| Compound | Space group | System | Method | Result | observed |
|---|---|---|---|---|---|
| beta-K2Hg3Ge2S8 | - | chlorine incorporated on the sulfur sublattice (site 4 of 4), 12.5% Cl | GGA-PBEsol | lattice constant a 10.04 angstrom; b 7.922 angstrom; lattice parameter c 9.777 angstrom; average distance from the dopant atom to the nearest neighboring atom 2.278 angstrom; lattice volume change on a per-atom basis 0.686 % | - |
| CsI | Fm-3m, no. 225 | - | GGA-PBEsol | lattice constant a 7.646 angstrom | a = 7.66 Å (β, rock-salt) |
| MgZr2TiBi2 | Immm, no. 71 | - | GGA-PBE | lattice constant a 4.170 angstrom; b 4.446 angstrom; lattice parameter c 14.92 angstrom; theoretical density 8.073 g/cc; average nearest-neighbor distance 2.992 angstrom; minimum distance between any two atoms 2.968 angstrom | - |
| Ta3WSi2 | C2, no. 5 | arsenic incorporated on the silicon sublattice (next to 2 Si and 8 Ta), 8.33% As | GGA-PBE | lattice constant a 7.971 angstrom; b 6.124 angstrom; lattice parameter c 7.959 angstrom; average bond length at the dopant site (10 nearest neighbors) 2.649 angstrom; lattice volume change on a per-atom basis 0.369 % | - |
| ZrSnSe4 | P-3m1 | - | PBE+D3(BJ) | lattice constant a 3.788 angstrom; lattice parameter c 12.09 angstrom | - |
| Zn3Sn | Pmmn, no. 59 | gallium incorporated on the zinc sublattice (next to 3 Sn and 7 Zn), 4.17% Ga | GGA-PBE | lattice constant a 4.234 angstrom; b 5.449 angstrom; lattice parameter c 6.606 angstrom; average bond length at the dopant site (10 nearest neighbors) 2.891 angstrom; lattice volume change on a per-atom basis 0.579 % | - |
| Si3CGe2 | Imm2 | - | GGA-PBEsol | lattice constant a 3.599 angstrom; b 10.94 angstrom; lattice parameter c 5.166 angstrom; theoretical density 3.944 g/cc; average nearest-neighbor distance 2.078 angstrom; minimum distance between any two atoms 1.904 angstrom | - |
| Ir2Si3 | P-3m1, no. 164 | aluminum incorporated on the silicon sublattice (6-fold site), 1 in 18 | GGA-PBE | lattice constant a 4.061 angstrom; lattice parameter c 5.204 angstrom; average bond length at the dopant site (6 nearest neighbors) 2.567 angstrom; lattice volume change on a per-atom basis 0.175 % | - |
| ordered Hf0.5Zr0.5O2 | Pc, no. 7 | - | GGA-PBEsol | lattice constant a 5.035 angstrom; b 5.239 angstrom; lattice parameter c 5.056 angstrom; theoretical density 8.311 g/cc; average nearest-neighbor distance 2.064 angstrom; angle between the a and c axes of the conventional cell 90.27 deg | - |
| MgGeO3 | C2/m, no. 12 | - | GGA-PBE | lattice constant a 12.88 angstrom; b 3.067 angstrom; lattice parameter c 5.845 angstrom | - |
| ordered In0.5Ga0.5Te | P-6m2, no. 187 | - | PBE+D3(BJ) | lattice constant a 4.190 angstrom; lattice parameter c 16.90 angstrom | - |
| ordered ZrSnS3.5Se0.5 | P3m1, no. 156 | antimony incorporated on the tin sublattice (site 1 of 2), 25% Sb | PBE+D3(BJ) | lattice constant a 3.666 angstrom; lattice parameter c 23.37 angstrom; average bond length at the dopant site (6 nearest neighbors) 2.624 angstrom; lattice volume change on a per-atom basis 0.420 % | - |
| IrPd2Ni5Si8 | Pm, no. 6 | - | GGA-PBE | lattice constant a 5.324 angstrom; b 3.402 angstrom; lattice parameter c 11.73 angstrom; angle between the a and c axes of the conventional cell 90.27 deg | - |
| ordered GaAs0.5Sb0.5 | P3m1, no. 156 | - | r²SCAN | lattice constant a 4.162 angstrom; lattice parameter c 6.875 angstrom; theoretical density 5.412 g/cc; average nearest-neighbor distance 2.512 angstrom; minimum distance between any two atoms 2.466 angstrom | - |
| Heusler FeCo2In | - | copper incorporated on the cobalt sublattice, 1 in 16 | GGA-PBEsol | lattice constant a 5.894 angstrom; average bond length at the dopant site (8 nearest neighbors) 2.575 angstrom; lattice volume change on a per-atom basis 0.540 % | - |
| ordered Mg0.375Cd0.125Zn0.5O | Pm, no. 6 | - | GGA-PBE | lattice constant a 5.317 angstrom; b 6.697 angstrom; lattice parameter c 5.757 angstrom | - |